DFT results

crystal & space group & case & method & ground-state Bader charge of Pb [e] \\
\hline
MgO & Fm-3m & Pb on Mg's site, charge 0, atom: Pb with 6 O at 2.33 to 2.34 Å, part of the defect & r2SCAN meta-GGA & 1.19 \\